DFT results

* the aqueous oxidation of the Ge-Ge bond of Ge(GeH3)(SiH3)(OH)-GeH3 (a cluster model of SiGe) by peracetic acid, 3 further explicit waters, etchant at 1 mol/L, one-step oxidation: LC-ωPBE-D3(BJ)/SMD//B3LYP-D4 (remark: this method missed its lab check; ωB97M-V's barriers for Ge and SiGe are far above those from measured etch rates) Gibbs free energy barrier at 25 °C (largest rise from the reactants or any preceding minimum) 140.3 kJ/mol, log10 of the pseudo-first-order Eyring rate constant per bond in s⁻¹ at 25 °C and 1 mol/L etchant -11.8
* aqueous-phase Si–O bond scission by H₃PO₄ + H₃O⁺ in the SiO₂ model cluster Si(OSiH₃)(OH)₂-OH, with 3 extra water molecules treated explicitly, 1 mol L⁻¹ preassembled etchant, via an associative pathway: LC-ωPBE-D3(BJ)/SMD//B3LYP-D4 (remark: this method missed its lab check) Gibbs free energy barrier at 25 °C (largest rise from the reactants or any preceding minimum) 65.3 kJ/mol, common logarithm of the transition-state theory (TST) rate per bond per second with 1 molar pre-associated etchant at 25 °C 1.4
* acidic hydrolysis of SiF₃-H with H₃O⁺ in aqueous solution (Si–H bond scission), with 3 extra explicit water molecules and 1 M etchant, via an associative route: LC-ωPBE-D3(BJ)/SMD//B3LYP-D4 (remark: this method missed its lab check; probably too high, as the hydronium must stay beside the bond) Gibbs free energy barrier at 25 °C (largest rise from the reactants or any preceding minimum) 105.9 kJ/mol, log10 of the pseudo-first-order Eyring rate constant per bond in s⁻¹ at 25 °C and 1 mol/L etchant -5.8
* aqueous-phase rupture of the Si–O linkage by H2O, facilitated by H₃PO₄, in tin silicate modeled as the cluster Si(OH)₃-OSn(OH)₃, with 3 extra explicit water molecules and 1 M etchant, via an associative route: PBE0-D3(BJ)/SMD//B3LYP-D4 (remark: this method missed its lab check; the metal has fewer neighbors than in many solids, so may react far more easily than its film; the metal may hold too few waters; forms with a further bridge, which can be much lower, were left out) Gibbs free energy barrier at 25 °C (largest rise from the reactants or any preceding minimum) 78.5 kJ/mol, log10 of the pseudo-first-order Eyring rate constant per bond in s⁻¹ at 25 °C and 1 mol/L etchant -1.0
* H₃O⁺-assisted hydrolysis of Zr(OH)₃–OZr(OH)₃ (a cluster mimicking ZrO₂) at the Zr–O bond in water, 1 further explicit water, etchant at 1 mol/L, hydrolysis: LC-ωPBE-D3(BJ)/SMD//B3LYP-D4 (remark: this method missed its lab check; a structure keeps a stray imaginary mode; the metal has fewer neighbors than in many solids, so may react far more easily than its film; the metal may hold too few waters; with so few waters the barrier may be far off; ωB97M-V's barriers on metals are below measured ones; forms with a further bridge, which can be much lower, were left out) Gibbs free energy barrier at 25 °C (largest rise from the reactants or any preceding minimum) 50.7 kJ/mol, log10 of the pseudo-first-order Eyring rate constant per bond in s⁻¹ at 25 °C and 1 mol/L etchant 3.9
* the aqueous oxidation of the Si-H bond of SiH(SiH3)2-H (a cluster model of silicon) by H2O2, 4 further explicit waters, etchant at 1 mol/L, an alternative to the lowest path found, one-step oxidation: LC-ωPBE-D3(BJ)/SMD//B3LYP-D4 (remark: this method missed its lab check) Gibbs free energy barrier at 25 °C (largest rise from the reactants or any preceding minimum) 201.1 kJ/mol
* Ge–H bond of Ge(GeH₃)₃–H, a germanium cluster model, cleaved by HF₂⁻ with NH₄⁺ in water, reactants plus 3 explicit H2O, preformed etchant complex conc. 1 M, direct non-adduct route: LC-ωPBE-D3(BJ)/SMD//B3LYP-D4 (remark: this method missed its lab check; ωB97M-V's barriers for Ge and SiGe are far above those from measured etch rates) Gibbs free energy barrier at 25 °C (largest rise from the reactants or any preceding minimum) 135.9 kJ/mol, common logarithm of the transition-state theory (TST) rate per bond per second with 1 molar pre-associated etchant at 25 °C -11.0
* hydrolytic ring opening of the silicon nitride model cluster SiF₂NH(SiH₂NH)₂ at the Si–N bond of SiF₂-NH with H₃PO₄ assistance in aqueous solution, microsolvated by 3 extra waters, 1 mol/L etchant, associative route, not the most favorable path found: ωB97M-V/SMD//B3LYP-D4 (remark: this method missed its lab check; the vibrations don't confirm a saddle; ωB97M-V's Si-N barriers are far below those from measured etch rates) Gibbs free energy barrier at 25 °C (largest rise from the reactants or any preceding minimum) 77.0 kJ/mol